Computed values

Formula	Case	Functional	Remark	log₁₀ of the Arrhenius prefactor for the surface reaction starting from the adsorbed state, in s⁻¹, at 250 °C	log10(k/s⁻¹) from the adsorbed state at 250 °C
bare tungsten(110)	reaction Ru(chd)(CO)3 → C9H7O3Ru* + H* (by C-H scission; Ru(chd)(CO)3 = tricarbonyl(1,3-cyclohexadiene)ruthenium), 1.13 nm² periodic slab, gas held at 10 Pa	transition-state theory on r2SCAN+rVV10	this method missed its lab check on sticking probabilities; with estimated vibrations	13.2	-3.1